DFT results

ZrO2 in the monoclinic P21/c phase, clamped to the polar phase's (001) plane at -1% biaxial strain, in its own lowest orientation
functional: r2SCAN+rVV10
average Z*_Born(Zr): 5.31 e
average Z*_Born(O): -2.66 e

tetragonal HfO2 (P42/nmc) with Zr on 25% of cation sites in a layer-by-layer filling of adjacent cation planes normal to the polar phase's b axis, stress-free, Hf24Zr8O64 cell
functional: r2SCAN+rVV10
average Z*_Born(Zr): 5.36 e
average Z*_Born(Hf): 5.30 e
average Z*_Born(O): -2.66 e

vacancy-compensated N-doped ZrO2 (monoclinic, P21/c) with 3.12% N on anion sites and 1.56% vacancies on O sites, clamped to the polar phase's (111) plane at +2% biaxial strain, in its own lowest orientation, Zr32O61N2 cell
functional: r2SCAN+rVV10
average Z*_Born(Zr): 5.28 e
average Z*_Born(N): -3.21 e
average Z*_Born(O): -2.67 e

polar orthorhombic (Pca21) ZrO2 with S on 3.12% of the anion sites, stress-free, Zr32O62S2 cell
functional: r2SCAN+rVV10
average Z*_Born(Zr): 5.37 e
average Z*_Born(O): -2.71 e
average Z*_Born(S): -2.00 e

monoclinic (P21/c) ZrO2 with Se on 6.25% of the anion sites, stress-free, Zr32O60Se4 cell
functional: r2SCAN+rVV10
average Z*_Born(Zr): 5.35 e
average Z*_Born(O): -2.72 e
average Z*_Born(Se): -1.97 e

t-ZrO2 (P42/nmc) with 3.12% N on the anion sites and 1.56% compensating O vacancies (per O site), stress-free, Zr32O61N2 cell
functional: r2SCAN+rVV10
average Z*_Born(Zr): 5.43 e
average Z*_Born(O): -2.74 e
average Z*_Born(N): -3.38 e

polar orthorhombic (Pca21) HfO2 with Zr on 50% of the cation sites, with the dopants filling adjacent cation planes in turn, normal to the polar phase's a axis, stress-free, Hf16Zr16O64 cell
functional: r2SCAN+rVV10
average Z*_Born(Zr): 5.32 e
average Z*_Born(Hf): 5.26 e
average Z*_Born(O): -2.64 e

t-ZrO2 (space group P42/nmc) with uncompensated vacancies on 3.12% of the O sublattice, clamped to the polar phase's (111) plane at 0% biaxial strain, in its own lowest orientation, Zr32O62 cell
functional: r2SCAN+rVV10
average Z*_Born(Zr): 5.35 e
average Z*_Born(O): -2.76 e

defective monoclinic ZrO2 (P21/c) containing non-charge-compensated O vacancies, 3.12% of O sites, stress-free, Zr32O62 cell
functional: r2SCAN+rVV10
average Z*_Born(Zr): 5.21 e
average Z*_Born(O): -2.69 e

75 cat.% Zr-doped tetragonal HfO2 (P42/nmc), dopants filling adjacent cation planes in turn normal to the polar-phase c axis, stress-free, Zr24Hf8O64 cell
functional: r2SCAN+rVV10
average Z*_Born(Zr): 5.42 e
average Z*_Born(Hf): 5.36 e
average Z*_Born(O): -2.70 e

tetragonal (P42/nmc) ZrO2 with N on 1.56% of the anion sites and F on 1.56% of the anion sites, stress-free, Zr32O62NF cell
functional: r2SCAN+rVV10
average Z*_Born(Zr): 5.43 e
average Z*_Born(O): -2.72 e
average Z*_Born(N): -3.34 e
average Z*_Born(F): -1.69 e

monoclinic (P21/c) ZrO2 with Se on 1.56% of the anion sites, stress-free, Zr32O63Se cell
functional: r2SCAN+rVV10
average Z*_Born(Zr): 5.32 e
average Z*_Born(O): -2.67 e
average Z*_Born(Se): -1.80 e